Task: estimate the HSE06 result for the Al_Sn defect in cassiterite (SnO₂) (charge 0, spin 1/2, about C2v symmetry, nucleus: Sn with 6 O at 2.07 to 2.10 Å, 3.67 Å from the atom with the most spin, mean of 2 alike) (remark: the isotropic part lacks core polarization).
Answer: ¹¹⁹Sn isotropic hyperfine parameter 22.4 MHz and anisotropic part (A∥ − a)/2 of the ¹¹⁹Sn hyperfine interaction -0.43 MHz